NaMg14Ta (P-6m2, no. 187) by MACE-MPA-0 (machine-learned potential) (remark: without LO-TO splitting) => highest Γ-point phonon frequency 243 cm^-1
cobalt monoboride (Cmcm, no. 63), uniaxial strain ε = +1.2% along [100] by DFT-PBE (remark: without LO-TO splitting) => highest Γ-point phonon frequency 693 cm^-1
rock-salt TiN (Fm-3m), -4.5% biaxial strain in the (001) plane by GFN1-xTB (tight binding) (remark: without LO-TO splitting) => highest Γ-point phonon frequency 415 cm^-1
InAl2AsBi2 (Cm, no. 8) by DFT-PBEsol (remark: without LO-TO splitting) => highest Γ-point phonon frequency 329 cm^-1